| compound | symmetry | case | functional | mean atomic volume [A^3/atom] |
|---|---|---|---|---|
| TiWSi$_{4}$ | Amm2 | -1.2% biaxial strain parallel to (001) | TPSS | 13.6 |
| ordered KMgP$_{0.5}$Sb$_{0.5}$ | P3m1 | - | PET-MAD-S 1.6 (machine-learned potential) | 34.8 |